DFT results

With r²SCAN+rVV10, we obtain for Bi8OsSb3S16Br4 (C2/m) a bulk modulus of 46 GPa.
Calculations on the Y8Sc7GaO24 (201) surface (P-1) with r2SCAN yield a valence band maximum below the vacuum level of 6.38 eV.
With r2SCAN, we obtain for Y16CuSe15S16 (P1) a density ρ of 4.58 g/cc, an energy relative to competing phases of 8 meV atom⁻¹, a cohesive energy of the solid of 5.18 eV atom⁻¹ and a D(E_F) of 0.01 per eV per atom.
With an optimally tuned hybrid (PBE-based, with a spin-orbit correction), we obtain for BaSc2Si3O10 (P21/m) a min. direct gap minus E_g (optimally tuned hybrid DFT) of 0.00 eV.
With r²SCAN+rVV10, we obtain for MgInGaS4 (I-4) a bulk modulus of 41 GPa.
With r2SCAN, we obtain for ScMg2In3 (Cmmm) an atomic volume of 22.1 A^3/atom.
Calculations on the NbSeS (100) surface (Pnma) with r²SCAN+D4 yield an E_surf of 0.14 J m-2.
Calculations on Sr3BiN (Pm-3m) with r2SCAN yield a bulk modulus of 48 GPa.
Calculations on Zr5AgPb3 (P63/mcm) with r2SCAN (remark: the magnetic order is undecided) yield a magnetic moment of 0.03 μB/atom.
Calculations on Sc2ZnN (P63/mmc) with r²SCAN+rVV10 yield an E_f of -1.16 eV atom⁻¹.
With r2SCAN, we obtain for YRh3P2 (C2/m) a density ρ of 8.28 g/cc, an energy relative to competing phases of 13 meV atom⁻¹, a cohesive energy of the solid of 5.70 eV atom⁻¹ and a D(E_F) of 0.28 per eV per atom.
Calculations on Mn5Fe2 (C2/c) with r2SCAN yield a bulk modulus of 92 GPa.
Calculations on BaGa2As2 (P2_1/c) with HSE06 yield a calculated minimum vertical gap between the valence and conduction bands of 1.85 eV and a calculated E_g (with SOC) of 1.72 eV.
Calculations on (NO2)AsF6 (C2/m) with HSE06 yield a calculated minimum vertical gap between the valence and conduction bands of 6.01 eV.
Calculations on the LaNi4Cu (10-10) surface (P-6m2) with r2SCAN yield a meta-GGA (r2SCAN) adsorption energy for *H of -1.00 eV, a ΔE_ads(CH3) at the r²SCAN level of -0.21 eV and a difference in adsorption energy (H minus CH3) at the r2SCAN level of -0.79 eV.
Calculations on Mg3ZnS4 (Pmn21) with r2SCAN yield a density ρ of 2.53 g/cc, an energy relative to competing phases of 24 meV atom⁻¹ and a cohesive energy of the solid of 3.77 eV atom⁻¹.